{"formula": "InCuSrS3", "sg": "P2_1/m", "case": "excess electron self-trapped as a small polaron", "xc": "r2SCAN", "level depth from the CBM (E_CBM − E) [eV]": 0.60, "lattice deformation energy [eV]": 0.60}